Formula & System & Method & Remark & Result \\
\hline
In-Ga-Zn oxide (amorphous, 5:1:6 metal atomic ratio) & O atom (neighbours Ga at 1.94 Å (which has 4 O), Zn at 1.99 Å (4 O), Zn at 2.00 Å (4 O), Zn at 2.10 Å (4 O); 2.54 Å from the defect) at interstitial H (charge 0; as H on metal; nearest metals Ga at 1.8 Å, Zn at 2.6 Å, Zn at 2.7 Å, Ga at 2.7 Å and In at 3.1 Å) & HSE06 on r2SCAN geometries & a learned potential made the glass; this form is never the stable one in HSE06 & N$_{s}$↑ − N$_{s}$↓ in the atom's PAW sphere 0.004 electrons; atomic p spin population (PAW sphere) 0.054 electrons \\
clean Mo(110) & reaction [C8H17S]* + Mo(CO)6 → [C8H17S]Mo(CO)5* + CO at a full inhibitor layer of 1-octanethiol (bound by OctSH → C8H17S* + ½ H2; 5.9 per nm²), in-plane cell area 1.54 nm² & r2SCAN+rVV10 & not checked against measurements; other bonds change too & energy of the separated products relative to the separated reactants 2.46 eV \\